Calculated properties

Cu3N5Sr6 (space group P42mc), Be at an interstitial site | r²SCAN | M_tot(host cell + one Be atom) − M_tot(host cell): 0.00 Bohr magnetons
Ni31Si12 (space group P321), interstitial Be | GGA-PBEsol | M_tot(host cell + one Be atom) − M_tot(host cell): 0.00 Bohr magnetons